According to r2SCAN meta-GGA, Cu5Si (P-62m) has an elastic stiffness constant C11 of 223 GPa, an elastic stiffness constant C12 of 162 GPa, an elastic stiffness constant C13 of 109 GPa, an elastic stiffness constant C33 of 294 GPa and an elastic stiffness constant C44 of 53.7 GPa. According to r2SCAN meta-GGA, HfNb4Mn5 (P4/mmm) has an elastic stiffness constant C11 of 437 GPa, an elastic stiffness constant C12 of 110 GPa, an elastic stiffness constant C13 of 110 GPa, an elastic stiffness constant C33 of 431 GPa, an elastic stiffness constant C44 of 72.5 GPa and an elastic stiffness constant C66 of 74.7 GPa. According to r2SCAN+rVV10, CsI₄ (P2₁/c) has an elastic stiffness constant C44 of 4.1 GPa, an elastic stiffness constant C55 of 4.5 GPa, an elastic stiffness constant C66 of 12.4 GPa, an elastic stiffness constant C15 of -2.4 GPa, an elastic stiffness constant C25 of -3.4 GPa and an elastic stiffness constant C35 of 2.4 GPa. At the r2SCAN meta-GGA level, Fe7C3 (P63mc) shows an elastic stiffness constant C11 of 400 GPa, an elastic stiffness constant C12 of 194 GPa, an elastic stiffness constant C13 of 165 GPa, an elastic stiffness constant C33 of 364 GPa and an elastic stiffness constant C44 of 87.3 GPa. At the r2SCAN meta-GGA level, Ag₃SeF₂ (Immm) shows an elastic stiffness constant C44 of 2.9 GPa, an elastic stiffness constant C55 of 15.3 GPa and an elastic stiffness constant C66 of 4.1 GPa. According to r2SCAN meta-GGA, La2MgIn (P4/mmm) has an elastic stiffness constant C11 of 85.4 GPa, an elastic stiffness constant C12 of 3.4 GPa, an elastic stiffness constant C13 of 37.8 GPa, an elastic stiffness constant C33 of 53.8 GPa, an elastic stiffness constant C44 of 38.2 GPa and an elastic stiffness constant C66 of 8.7 GPa. According to r2SCAN meta-GGA, Zn2TeO5 (C2/c) has an elastic stiffness constant C46 of 16.7 GPa. According to r2SCAN meta-GGA, La₈Co₂In (C2/m) has an elastic stiffness constant C46 of -4.4 GPa. At the r2SCAN+U level, Sr₂V₃O₉ (Cc) shows an elastic stiffness constant C44 of 33.9 GPa, an elastic stiffness constant C55 of 60.1 GPa, an elastic stiffness constant C66 of 28.2 GPa, an elastic stiffness constant C15 of -17.8 GPa, an elastic stiffness constant C25 of 2.3 GPa and an elastic stiffness constant C35 of -7.4 GPa. At the r2SCAN meta-GGA level, SrCu2Ga3 (Cmcm) shows an elastic stiffness constant C44 of 63.5 GPa, an elastic stiffness constant C55 of 52.5 GPa and an elastic stiffness constant C66 of 50.1 GPa. According to r2SCAN meta-GGA, Cu₂GaAlSe₄ (I4̄) has an elastic stiffness constant C11 of 97.2 GPa, an elastic stiffness constant C12 of 56.4 GPa, an elastic stiffness constant C13 of 58.1 GPa, an elastic stiffness constant C33 of 98.0 GPa, an elastic stiffness constant C44 of 43.7 GPa and an elastic stiffness constant C66 of 43.4 GPa. At the r2SCAN+U level, Li₃Ni₂SbO₆ (C2/m) shows an elastic stiffness constant C46 of -18.5 GPa. According to r2SCAN meta-GGA, ilmenite sodium metabismuthate has an elastic stiffness constant C15 of 3.0 GPa. At the r2SCAN meta-GGA level, YCuO3 (Pnma) shows an elastic stiffness constant C44 of 85.9 GPa, an elastic stiffness constant C55 of 63.8 GPa and an elastic stiffness constant C66 of 77.2 GPa. At the r2SCAN meta-GGA level, SrCaGa₂Si₂ (P6₃/mmc) shows an elastic stiffness constant C11 of 141 GPa, an elastic stiffness constant C12 of 40.2 GPa, an elastic stiffness constant C13 of 28.1 GPa, an elastic stiffness constant C33 of 69.1 GPa and an elastic stiffness constant C44 of 45.2 GPa. At the r2SCAN meta-GGA level, BiRuO₄ (Pc) shows an elastic stiffness constant C11 of 171 GPa, an elastic stiffness constant C12 of 108 GPa, an elastic stiffness constant C13 of 86.3 GPa, an elastic stiffness constant C22 of 214 GPa, an elastic stiffness constant C23 of 125 GPa and an elastic stiffness constant C33 of 287 GPa. According to r2SCAN meta-GGA, Ni₈As (I4/mmm) has an elastic stiffness constant C11 of 350 GPa, an elastic stiffness constant C12 of 107 GPa, an elastic stiffness constant C13 of 167 GPa, an elastic stiffness constant C33 of 284 GPa, an elastic stiffness constant C44 of 114 GPa and an elastic stiffness constant C66 of 46.9 GPa. At the r2SCAN meta-GGA level, La2Co2Cu (Immm) shows an elastic stiffness constant C11 of 125 GPa, an elastic stiffness constant C12 of 48.5 GPa, an elastic stiffness constant C13 of 55.4 GPa, an elastic stiffness constant C22 of 137 GPa, an elastic stiffness constant C23 of 48.4 GPa and an elastic stiffness constant C33 of 91.2 GPa. At the r2SCAN meta-GGA level, Zr₆RuSb₂ (P6̄2m) shows an elastic stiffness constant C11 of 201 GPa, an elastic stiffness constant C12 of 93.4 GPa, an elastic stiffness constant C13 of 81.9 GPa, an elastic stiffness constant C33 of 183 GPa and an elastic stiffness constant C44 of 71.9 GPa. At the r2SCAN meta-GGA level, MgIrO₄ (P2₁/c) shows an elastic stiffness constant C46 of -44.7 GPa. According to r2SCAN meta-GGA, Mo₆AlSi (Pm3̄) has an elastic stiffness constant C11 of 482 GPa, an elastic stiffness constant C12 of 134 GPa and an elastic stiffness constant C44 of 119 GPa. According to r2SCAN meta-GGA, HfTiCoIr (F4̄3m) has an elastic stiffness constant C11 of 284 GPa, an elastic stiffness constant C12 of 144 GPa and an elastic stiffness constant C44 of 82.8 GPa. According to r2SCAN+U, chromium(II) orthophosphate (P1̄) has an elastic stiffness constant C11 of 137 GPa, an elastic stiffness constant C12 of 55.4 GPa, an elastic stiffness constant C13 of 60.4 GPa, an elastic stiffness constant C22 of 111 GPa, an elastic stiffness constant C23 of 52.4 GPa and an elastic stiffness constant C33 of 218 GPa. According to r2SCAN meta-GGA, YCu₃Al₂ (Cmmm) has an elastic stiffness constant C44 of 83.3 GPa, an elastic stiffness constant C55 of 70.7 GPa and an elastic stiffness constant C66 of 63.8 GPa.